Simulation summary

hexagonal Al3Th (0001) (P63/mmc), Al3Th-terminated, with Al3Th beneath / r2SCAN meta-GGA / γ_surf 1.3 J/m^2